Q: What does r2SCAN+rVV10 give for single-layer NbOCl₂ with the NbOI₂-type structure (in a form with the cell's two metals shifted opposite ways, on its own relaxed lattice) (remark: not checked against measurements)?
A: The energy relative to the polar phase is 4.42 meV per 8-atom cell.

Task: estimate the HSE06 on r2SCAN+rVV10 geometries result for single-layer NbOI₂ with the NbOI₂ structure (at +2% strain along the metal-oxygen chain axis with the other axis held, in a form with no polar shift, on the polar form's lattice) (remark: not checked against measurements).
Answer: energy relative to the polar phase 228.72 meV per 8-atom cell

Q: What does r2SCAN meta-GGA give for single-layer NbOBr₂ with the NbOI₂-type structure (at +4% biaxial strain, in a form with the cell's two metals shifted opposite ways, on the polar form's lattice) (remark: not checked against measurements)?
A: The energy relative to the polar phase is 20.91 meV per 8-atom cell.